We ran PBE on Ba4InNbO8 (#12) (+2% isotropic strain within the (100) plane) and found that its E_strained − E_unstrained is 6.206 meV per atom and its avg. in-plane stress (+ = tension) is 3.001 GPa.
We ran rigid-ion Morse (force field) on Ba2CaTi3O9 (#123) (+0.5% isotropic strain within the (001) plane) and found that its E_strained − E_unstrained is 0.477 meV per atom and its avg. in-plane stress (+ = tension) is 1.199 GPa.
When Si5C3 (#215) (-1.5% isotropic strain within the (001) plane) is calculated with Tersoff (force field), the E_strained − E_unstrained is 8.113 meV per atom and the avg. in-plane stress (+ = tension) is -7.018 GPa.
We ran GFN1-xTB (tight binding) on Ga8P3NAs4 (R3m) (+1.5% biaxial strain in the (0001) plane, other dimensions held) and found that its E_strained − E_unstrained is 4.615 meV per atom and its avg. in-plane stress (+ = tension) is 2.147 GPa.
When ilmenite (TiFeO3) (+2% axial strain along [0001] at fixed cross-section) is calculated with SevenNet-0 (machine-learned potential), the E_strained − E_unstrained is 2.231 meV per atom and the uniaxial tensile stress (negative in compression) is 3.271 GPa.
We ran SevenNet-0 (machine-learned potential) on corundum-type In2O3 (#167) (-1% isotropic strain within the (10-10) plane) and found that its E_strained − E_unstrained is 1.683 meV per atom and its avg. in-plane stress (+ = tension) is -2.033 GPa.
We ran BLYP on a free-standing 2D crystal of HfSiTe (isotropic in-plane strain of +1%) and found that its E_strained − E_unstrained is 2.386 meV per atom and its mean normal membrane stress (tension positive) is 1.714 N/m.
When In8SeS4Te3 (Cmm2) (-0.75% uniaxial strain along [001]) is calculated with PBEsol, the E_strained − E_unstrained is 0.171 meV per atom and the uniaxial tensile stress (negative in compression) is -0.266 GPa.
We ran PET-MAD-S 1.6 (machine-learned potential) on MgTe3 (#113) (-1% isotropic strain within the (001) plane) and found that its E_strained − E_unstrained is 1.955 meV per atom and its avg. in-plane stress (+ = tension) is -0.916 GPa.
We ran Tersoff (force field) on wurtzite GaAs (P63mc) (+0.75% biaxial strain in the (0001) plane) and found that its E_strained − E_unstrained is 1.068 meV per atom and its avg. in-plane stress (+ = tension) is 1.004 GPa.
We ran CHGNet 0.3.0 (machine-learned potential) on GdCuSb2 (#129) ((100)-plane biaxial strain: -1.5%, cell clamped out of plane) and found that its E_strained − E_unstrained is 4.869 meV per atom and its avg. in-plane stress (+ = tension) is -2.298 GPa.
We ran PBEsol on ordered PbSe0.6Te0.4 (#12) (-0.5% isotropic strain within the (001) plane) and found that its E_strained − E_unstrained is 0.466 meV per atom and its avg. in-plane stress (+ = tension) is -0.476 GPa.